DFT results

PBEsol run on (1 0 0)-oriented AgYTe2 surface (P-421m), thickness t = 13.8 Å finished: mean distance to the nearest neighbour = 2.816 Å, distance between the film's outermost nuclei = 13.89 Å, shortest distance between two atoms = 2.684 Å
PBE+D3(BJ) run on WSSe (Cm), two-dimensional structure, 1-layer-thick film finished: mean distance to the nearest neighbour = 2.450 Å, height between the outermost atoms = 3.408 Å, lattice constant a = 3.220 Å, lattice constant b = 5.569 Å
PBEsol run on (1 0 0)-oriented zirconium(IV) oxide surface (Pca21), thickness t = 5.3 Å (remark: doubtful: the cells may differ in a second way, such as a distortion that only some of them made, so their differences needn't come from the stated change) finished: mean distance to the nearest neighbour = 2.006 Å, shortest distance between two atoms = 2.002 Å
PBE+D3(BJ) run on ordered W0.5Mo0.5Se2 (C2/m), two-dimensional structure, 1-layer-thick film finished: mean distance to the nearest neighbour = 2.534 Å, height between the outermost atoms = 3.363 Å, lattice constant a = 3.286 Å, lattice constant b = 5.692 Å
PBE run on (1 0 0)-oriented BiInCuZr surface (P4/nmm), thickness t = 4.2 Å finished: mean distance to the nearest neighbour = 2.757 Å, distance between the film's outermost nuclei = 4.621 Å, shortest distance between two atoms = 2.731 Å
PBE run on (11-20)-oriented zinc silicon nitride surface (R3m), thickness t = 9.2 Å finished: mean distance to the nearest neighbour = 1.771 Å, distance between the film's outermost nuclei = 8.517 Å, shortest distance between two atoms = 1.645 Å
PBE run on (0 1 0)-oriented MoWTa surface (Fmm2), thickness t = 9.2 Å finished: mean distance to the nearest neighbour = 2.734 Å, distance between the film's outermost nuclei = 6.979 Å, shortest distance between two atoms = 2.703 Å
PBE run on (1 0 0)-oriented ordered Hf0.5Zr0.5O2 surface (C2/m), thickness t = 17.7 Å (remark: doubtful: the cells may differ in a second way, such as a distortion that only some of them made, so their differences needn't come from the stated change) finished: mean distance to the nearest neighbour = 2.069 Å, distance between the film's outermost nuclei = 16.73 Å, shortest distance between two atoms = 2.040 Å
PBE run on (10-10)-oriented NiAs-type PtSb surface, thickness t = 11.0 Å finished: mean distance to the nearest neighbour = 2.747 Å, distance between the film's outermost nuclei = 9.386 Å, shortest distance between two atoms = 2.729 Å
LDA run on (1 1 0)-oriented ordered Sc0.5Al0.5N surface (P4/mmm), thickness t = 6.4 Å finished: mean distance to the nearest neighbour = 2.047 Å, distance between the film's outermost nuclei = 4.350 Å, shortest distance between two atoms = 1.941 Å
PBE run on RuNiGe2 (Pmn21), (010) surface, 5.7 Å film finished: mean distance to the nearest neighbour = 2.429 Å, distance between the film's outermost nuclei = 4.791 Å, shortest distance between two atoms = 2.416 Å
PBE run on (11-20)-oriented ordered Sn0.5Si1.5GeC surface (P3m1), thickness t = 9.1 Å finished: mean distance to the nearest neighbour = 2.034 Å, distance between the film's outermost nuclei = 8.587 Å, shortest distance between two atoms = 1.797 Å
PBE run on (1 0 0)-oriented PbSi4Ge5 surface (I-4m2), thickness t = 6.1 Å (remark: doubtful: the cells may differ in a second way, such as a distortion that only some of them made, so their differences needn't come from the stated change) finished: mean distance to the nearest neighbour = 2.481 Å, distance between the film's outermost nuclei = 5.139 Å, shortest distance between two atoms = 2.407 Å
r2SCAN run on (10-10)-oriented HfTi2CN2 surface (P-3m1), thickness t = 10.7 Å finished: mean distance to the nearest neighbour = 2.066 Å, distance between the film's outermost nuclei = 9.458 Å, shortest distance between two atoms = 1.971 Å
PBE run on (0 1 0)-oriented ordered Cd0.2Zn0.8S0.8Te0.2 surface (R3m), thickness t = 6.0 Å finished: mean distance to the nearest neighbour = 2.356 Å, distance between the film's outermost nuclei = 4.878 Å, shortest distance between two atoms = 2.270 Å
PBEsol run on La2Si3N4O3 (P-421m), (100) surface, 11.7 Å film finished: mean distance to the nearest neighbour = 1.774 Å, distance between the film's outermost nuclei = 10.31 Å, shortest distance between two atoms = 1.578 Å